Simulation summary

Task: estimate the r2SCAN result for a Si dangling bond (backed by three Si, a centre of the Pb family) near the interface of SiO$_{2}$/Si(110) interface (0.9 Å into the Si from interface 1, total charge 0, reaction: Si• + HCl → Si-Cl + H) (remark: one path at one site in one model; the released atom ends up bonded, not free; only H's modes are counted; not checked against measurements).
Answer: ZPE correction to E$_{a}$,fwd with ordinary hydrogen (protium) -0.146 eV, forward-barrier shift from zero-point motion with deuterium -0.103 eV, change in reverse barrier height due to zero-point energy, H case -0.145 eV, ZPVE correction to the reverse reaction barrier with D -0.103 eV, ZPE correction to the reaction energy (H) -0.001 eV and reaction ZPE change, products minus reactants, with D -0.001 eV